Simulation summary

| compound | space group | functional | result |
|---|---|---|---|
| TiIrAl | Pnma | r²SCAN | density 9.59 g/cm3; E_hull (compound itself excluded from the hull) 74 meV/atom; E_coh per atom 6.02 eV per atom; density of states at the Fermi energy 0.35 per eV per atom |
| NaBeN | Pnma | r²SCAN+rVV10 | density 2.18 g/cm3; E_hull (compound itself excluded from the hull) 18 meV/atom; E_coh per atom 4.03 eV per atom |
| AgCuB2S4 | I-4 | HSE06, on the structure from HSEsol, of the electrons alone, at long wavelengths | index of refraction calculated with HSE06 2.603; HSE06 birefringence 0.084 |
| sodium sulphide | P63/mmc | DD-RSH-CAM | theoretical DD-RSH-CAM E_g(min. direct) − E_g(fundamental) 0.00 eV |